Simulation summary

crystal & space group & system & expt. & theory & remark & result \\
\hline
Zn2HfO4 & Pbam & - & - & r2SCAN & - & cell length a 5.217 Å; b-axis length 9.653 Å; unit-cell parameter c 3.254 Å; mass density 7.563 g/cm^3; average nearest-neighbor distance 1.961 Å \\
InAlGa2PSb3 & Cm & - & - & PBEsol & - & enthalpy of formation -0.13 eV per atom \\
BaNi2P2 & I4/mmm & at 4.5 GPa & BaNi2P2 (122 type, I4/mmm) at ambient pressure: band gap = 0 eV (a metal, no gap) & HSE06 & - & calculated band-gap energy 0.00 eV \\
ZnCdGa4O8 & C2/m, No. 12 & [001]–[010] shear strain: +1.2% & - & PBEsol & - & lowest ω_opt(Γ) (< 0 if imaginary) 73.36 cm⁻¹ \\
c-trihafnium tetranitride & - & uniaxially strained by +3% along [110] & - & r2SCAN & without LO-TO splitting & highest phonon wavenumber at q = 0 (without LO–TO splitting) 702 cm⁻¹ \\
SrZrPt2 & P4/mmm, No. 123 & - & - & PBEsol & doubtful & mean Fermi speed 4.610 10⁵ m/s \\
CdHgSeTe & Pm & +0.8% uniaxial strain along [001] & - & Stillinger-Weber (force field) & - & energy relative to the unstrained structure 0.333 meV per atom; stress along the uniaxial loading direction (positive for tension) 0.442 GPa \\
Mn2CoPt9 & P-3m1, No. 164 & - & - & PET-OMat-S (machine-learned potential) & not the ground state & bulk modulus B 207 GPa \\
cadmium diarsenide (CdAs2) & I4122, No. 98 & uniaxially strained by +1.6% along [001] & - & LDA & without LO-TO splitting & highest phonon wavenumber at q = 0 (without LO–TO splitting) 256 cm⁻¹ \\
TiMo7 & P4/mmm, No. 123 & (001) plane strained biaxially by -1% & - & r2SCAN & - & mean atomic volume 15.4 Å³/atom \\
WRu3Al2 & P4/mmm & -2% biaxial strain in the (100) plane & - & PET-OMat-S (machine-learned potential) & without LO-TO splitting & highest phonon wavenumber at q = 0 (without LO–TO splitting) 382 cm⁻¹ \\
W2IrNi & Pmm2, No. 25 & - & - & MS-B86bl & - & enthalpy of formation -0.13 eV per atom \\
MgTi2Mo & P4/mmm, No. 123 & - & - & SevenNet-0 (machine-learned potential) & doubtful: it relaxed to a cell whose proportions differ from the given one's by over 8% & lowest ω_opt(Γ) (< 0 if imaginary) 105.3 cm⁻¹ \\
Mg4Zn4S7Se & P3m1, No. 156 & - & - & PET-OMat-S (machine-learned potential) & - & lowest ω_opt(Γ) (< 0 if imaginary) 26.41 cm⁻¹; κ_l,avg (300 K) 9.381 W/(m K); basal-plane (⊥ c) lattice thermal conductivity at T = 300 K 11.01 W/(m K); lattice thermal conductivity κ_L along c at 300 K 6.122 W/(m K); average lattice thermal conductivity of the isotopically pure crystal at 300 K 9.726 W/(m K) \\
Nb5Pd & Cmmm, No. 65 & (010) plane strained biaxially by -2% & - & HSE06 & - & density of electronic states g(E) within roughly 0.2 eV on either side of the Fermi level 0.651 states/eV per atom; energy relative to the unstrained structure 12.35 meV per atom; mean in-plane stress (negative in compression) -5.556 GPa \\
CaTi2Cu3 & P4/mmm, No. 123 & - & - & PBEsol & - & density of electronic states g(E) within roughly 0.2 eV on either side of the Fermi level 1.038 states/eV per atom; spin polarization around the Fermi energy 14.73 %; G_H 33.03 GPa; E_VRH 88.74 GPa; C11 113.4 GPa; C12 85.53 GPa \\